First-principles data

[r²SCAN+rVV10] HInS (#12): in-plane m_e* = 0.26 mₑ, electron effective mass m_n* (density of states) = 0.39 mₑ, effective density of states at the conduction band edge at 300 K = 6.2e+18 per cm³, gap to the next-higher conduction band = 1.53 eV, m_h* = 2.7 mₑ, in-plane hole effective mass = 5.5 mₑ
[r²SCAN+rVV10] C4H12F2Ga2N2O8P2 (#2): in-plane m_e* = 0.62 mₑ, electron effective mass m_n* (density of states) = 0.73 mₑ, effective density of states at the conduction band edge at 300 K = 1.6e+19 per cm³, gap to the next-higher conduction band = 1.36 eV, m_h* = 8.2 mₑ, in-plane hole effective mass = 5.5 mₑ
[r²SCAN+U+rVV10] Br12Mn5Na (#12): in-plane m_e* = 31 mₑ, electron effective mass m_n* (density of states) = 10 mₑ, effective density of states at the conduction band edge at 300 K = 7.9e+20 per cm³, energy separation to the next conduction band of the same spin = 3.43 eV, m_h* = 26 mₑ, in-plane hole effective mass = 31 mₑ
[r²SCAN+rVV10] CdHgTe2 (#60): in-plane m_e* = 0.20 mₑ, electron effective mass m_n* (density of states) = 0.45 mₑ, effective density of states at the conduction band edge at 300 K = 7.5e+18 per cm³, gap to the next-higher conduction band = 0.00 eV, m_h* = 0.90 mₑ, in-plane hole effective mass = 0.99 mₑ
[r²SCAN+rVV10] InCmBr6 (#5): in-plane m_e* = 0.86 mₑ, electron effective mass m_n* (density of states) = 0.60 mₑ, effective density of states at the conduction band edge at 300 K = 1.2e+19 per cm³, energy separation to the next conduction band of the same spin = 0.44 eV, opposite-spin CB edge relative to the overall CB minimum = 0.04 eV, m_h* = 1.9 mₑ
[r²SCAN+rVV10] As2Ge3P (#12): in-plane m_e* = 0.25 mₑ, electron effective mass m_n* (density of states) = 0.41 mₑ, effective density of states at the conduction band edge at 300 K = 6.7e+18 per cm³, gap to the next-higher conduction band = 0.14 eV, m_h* = 0.40 mₑ, in-plane hole effective mass = 0.59 mₑ
[r²SCAN+rVV10] In2Se5 (#12): in-plane m_e* = 0.20 mₑ, electron effective mass m_n* (density of states) = 0.40 mₑ, effective density of states at the conduction band edge at 300 K = 6.4e+18 per cm³, gap to the next-higher conduction band = 0.79 eV, m_h* = 1.2 mₑ, in-plane hole effective mass = 0.94 mₑ
[r²SCAN+U+rVV10] Cl7Mo2O2Tl (#59): in-plane m_e* = 12 mₑ, electron effective mass m_n* (density of states) = 13 mₑ, effective density of states at the conduction band edge at 300 K = 1.2e+21 per cm³, energy separation to the next conduction band of the same spin = 0.00 eV, m_h* = 8.1 mₑ, in-plane hole effective mass = 5.4 mₑ
[r²SCAN+rVV10] C6H16Br4Cu2N2 (P21/c): in-plane m_e* = 0.67 mₑ, electron effective mass m_n* (density of states) = 0.77 mₑ, effective density of states at the conduction band edge at 300 K = 1.7e+19 per cm³, gap to the next-higher conduction band = 0.58 eV, m_h* = 11 mₑ, in-plane hole effective mass = 7.6 mₑ
[r²SCAN+rVV10] F4H8N2Zn (#14): in-plane m_e* = 0.51 mₑ, electron effective mass m_n* (density of states) = 0.50 mₑ, effective density of states at the conduction band edge at 300 K = 9e+18 per cm³, gap to the next-higher conduction band = 2.87 eV, m_h* = 1.3 mₑ, in-plane hole effective mass = 0.88 mₑ
[r²SCAN+U+rVV10] CdCl6Mn2 (#12): in-plane m_e* = 0.51 mₑ, electron effective mass m_n* (density of states) = 0.54 mₑ, effective density of states at the conduction band edge at 300 K = 1e+19 per cm³, energy separation to the next conduction band of the same spin = 0.08 eV, m_h* = 2.3 mₑ, in-plane hole effective mass = 1.6 mₑ
[r²SCAN+rVV10] C2H4NaO6P (#13): in-plane m_e* = 4.2 mₑ, electron effective mass m_n* (density of states) = 5.9 mₑ, effective density of states at the conduction band edge at 300 K = 3.6e+20 per cm³, gap to the next-higher conduction band = 0.00 eV, m_h* = 12 mₑ, in-plane hole effective mass = 14 mₑ